First-principles data

Compound	Space group	Method	Calculated Eg^dir [eV]
alphaII-VPO5	-	DFT-PBEsol	2.048
rhombohedral ordered LiTa0.5Nb0.5O3	R-3	MS2	3.056